Simulation summary

* Na2Ca2Ta3O10(001) (space group I4/mmm): r²SCAN electron work function 2.14 eV
* CuFeGaO4 (space group Imma): r2SCAN+U B_0 181 GPa
* Sc3Sn7 (space group Cmmm): r²SCAN crystal density 6.70 g/cm³, signed distance to the hull of all other phases (positive above) 77 meV/atom, energy of cohesion 3.84 eV atom⁻¹, D(E_F) 0.37 per eV per atom
* Ca2LaFe2GaO8 (space group Pm): r²SCAN thermal-conductivity-weighted median phonon mean free path at 300 K from r2SCAN BTE calculations 35.8 nm, relative weight of four-phonon processes in the scattering of heat-conducting phonons at 300 K (r2SCAN Boltzmann transport) 6.2 %
* Ca3Al2P4 (space group C2/c): r²SCAN BTE-calculated LTC along the a axis at 300 K using r2SCAN 2.78 W m-1 K-1, κ_L along b at 300 K (r2SCAN, phonon BTE) 2.52 W m-1 K-1, phonon thermal conductivity along the c axis at 300 K from r2SCAN Boltzmann transport calculations 2.36 W m-1 K-1, thermal-conductivity-weighted median phonon mean free path at 300 K from r2SCAN BTE calculations 20.7 nm, Tr(κ_L)/3 of the isotopically pure material at 300 K (BTE, r2SCAN functional) 2.57 W m-1 K-1, relative weight of four-phonon processes in the scattering of heat-conducting phonons at 300 K (r2SCAN Boltzmann transport) 14.7 %
* KAlTiO4 (space group P31c): HSE06 calculated electronic band gap 6.01 eV
* TaRhSi (space group Pnma): r2SCAN, with independent particles extinction coefficient κ of the film at a wavelength of 365 nm 2.70, real part of the film's complex refractive index at 365 nm 3.00
* CaZrTeO6 (space group P312): Boltzmann equation in r2SCAN fractional contribution of intermode tunnelling to κ_ph at T = 300 K from the phonon Boltzmann equation in r2SCAN 2.95 %, lattice thermal conductivity anisotropy ratio κ_max/κ_min at 300 K (BTE, r2SCAN) 1.84, minimum over directions of the lattice thermal conductivity κ_l at 300 K from r2SCAN Boltzmann transport 3.85 W m-1 K-1, mean relative phonon linewidth at 300 K (BTE, r2SCAN) 1.40 %, average lattice thermal conductivity at 300 K (r2SCAN) 6 W m-1 K-1
* calcium stannate (space group R-3): Boltzmann equation in the hybrid HSE06 relative weight of the Wigner coherence term in κ_lat at 300 K (BTE with the HSE06 hybrid functional) 2.39 %, anisotropy factor κ_lat(max)/κ_lat(min) at T = 300 K from the BTE with the HSE06 hybrid functional 1.46, smallest eigenvalue of κ_lat (HSE06, phonon BTE, T = 300 K) 9.14 W m-1 K-1, mean frequency-normalised phonon linewidth at 300 K from HSE06 Boltzmann transport 1.49 %, average κ_L at 300 K (HSE06, BTE) 11.95 W m-1 K-1, orientation-averaged phonon thermal conductivity at 300 K for a crystallite size of 20 nm, calculated with the HSE06 hybrid functional 4.01 W m-1 K-1 [experiment: CaSnO3 (Pnma): thermal conductivity 0.0302 W/(cm K), or 3.02 W/(m K) (ceramic, 317.9 K, sample density 5.08 g/cm3, water absorption 0.57%, longitudinal heat flow)]
* SrCa2(PO4)2 (space group R-3m): r²SCAN shear modulus μ 46 GPa, E-modulus 120 GPa
* ScAl2CON (space group P3m1): rev-vdW-DF2 crystal density 3.37 g/cm³, signed distance to the hull of all other phases (positive above) 182 meV/atom
* MgGa2O4 (space group P4122), (100) surface: r²SCAN surface energy per unit area 1.70 J/m²
* Ni7Ir3 (space group C2/m): r²SCAN formation energy from the elements 0.04 eV atom⁻¹
* InAl(BO3)2 (space group R-3): HSE06 calculated minimum direct band gap 6.10 eV, calculated fundamental gap including spin–orbit effects 6.04 eV, crystal density 4.73 g/cm³, signed distance to the hull of all other phases (positive above) 7 meV/atom
* Mg2RuGe (space group P6_3/mmc): phonons alone in r2SCAN, at 300 K electron mean free path λ at 300 K (r2SCAN, with any SOC correction) 3.6 nm, r2SCAN electron-phonon resistivity at 300 K, SOC-corrected where applicable 36.35 μΩ cm
* Y3Ag (space group Pnma): r2SCAN+rVV10 plasma frequency ω_p along a 1.25 eV, intraband plasma frequency for b-axis polarisation 1.25 eV, ω_p,c 1.27 eV, maximum directional plasma frequency ω_p,max 1.27 eV
* Ba5Si8O21 (space group C2/c): r2SCAN0 net magnetic moment μ 0.00 μB per atom
* perovskite potassium zinc fluoride (space group Pm-3m): r²SCAN shear modulus μ 40 GPa, E-modulus 103 GPa [experiment: shear modulus 39.2 GPa (cubic perovskite, 295 K, Hill average of measured single-crystal elastic constants, ultrasonic pulse)]
* Cs3AlO3 (space group P2_1/c), gap: HSE06, wavelength: 589, thickness: 500: an independent-particle absorption spectrum (r2SCAN, shifted to HSE06's gap) calculated offset of the absorption edge above E_g 0.46 eV, refractive index at 589 nm 1.79, optical birefringence at 589 nm 0.037
* wolframite-type iron tungstate: Boltzmann equation in r2SCAN+U off-diagonal share of the phonon thermal conductivity at 300 K in an r2SCAN+U BTE calculation 7.87 %, mean relative phonon linewidth at 300 K (BTE, r2SCAN+U) 2.42 %
* K3HoSi2O7 (space group P63/mcm): PBE0 (remark: 4f moments left out) net magnetic moment μ 0.00 μB per atom
* scandium niobate (space group Cmcm): r²SCAN crystal density 4.68 g/cm³, signed distance to the hull of all other phases (positive above) 50 meV/atom, energy of cohesion 6.95 eV atom⁻¹
* Ba2Ag2Sn (space group C2/c): r2SCAN+rVV10 B_0 40 GPa
* Au3HfTe4 (space group P-43m): HSE06 phonon mean free path at which the normalized cumulative κ_L reaches 0.5 (BTE with HSE06, T = 300 K) 49.0 nm, τ_4ph⁻¹/τ_tot⁻¹ for heat-carrying phonons at T = 300 K (HSE06, Boltzmann equation) 18.0 %
* chalcopyrite zinc silicon phosphide(102): r²SCAN surface energy per unit area 1.01 J/m²
* La3ScO6 (space group R-3): Boltzmann equation in r2SCAN fractional contribution of intermode tunnelling to κ_ph at T = 300 K from the phonon Boltzmann equation in r2SCAN 8.00 %, lattice thermal conductivity anisotropy ratio κ_max/κ_min at 300 K (BTE, r2SCAN) 1.14, minimum over directions of the lattice thermal conductivity κ_l at 300 K from r2SCAN Boltzmann transport 4.90 W m-1 K-1, mean relative phonon linewidth at 300 K (BTE, r2SCAN) 2.70 %, average lattice thermal conductivity at 300 K (r2SCAN) 5.35 W m-1 K-1
* Li2Ga2GeS6 (space group Fdd2): r²SCAN formation energy from the elements -0.94 eV atom⁻¹
* LiBa2RuO6 (space group Fm-3m): r²SCAN net magnetic moment μ 0.10 μB per atom
* ScAl2Ge2 (space group P-3m1), wavelength: 633, thickness: 10: r²SCAN minimum plasma frequency over polarization directions 1.50 eV, intermediate-to-maximum principal plasma frequency ratio 1, reflectance (633 nm) 50 %, plasmonic figure of merit −ε′/ε″ at 633 nm 0.00, perceptual lightness L* 75, redness (a*) 2
* Fe7Ti5O18 (space group P1): r2SCAN+U+rVV10 formation energy from the elements -2.45 eV atom⁻¹
* Li3SbSe4 (space group Pmn2_1): r2SCANh calculated electronic band gap 2.52 eV
* TlYP2Se6 (space group P21): strained cells' stresses (r2SCAN+rVV10) longitudinal modulus M passed to AMSET 50 GPa